First-principles data

## Cl-covered m-HfO$_2$($\bar{1}$11) surface with 2.3 nm⁻² terminal and 6.9 nm⁻² bridging Cl, surface Hf atom (bonded to 5 O and Cl, and to F of the adsorbate; 2.8 Å below the adsorbate-free surface's top heavy atom) beside reacted HF (split into F (on Hf) and H (on Cl)), coverage 0.76 per nm²
r²SCAN ΔSCF on r²SCAN+rVV10 geometries results
remark: its lab check passed, but had no case like this; other products may be lower; less sure for a transition metal in a compound
core-level Hf 4f7/2 binding-energy shift (relative to the substrate's own line): 0.11 eV
initial-state part of the Hf 4f7/2 shift (relative to the substrate's own line): 0.02 eV
final-state (screening) part of the Hf 4f7/2 shift (relative to the substrate's own line): 0.09 eV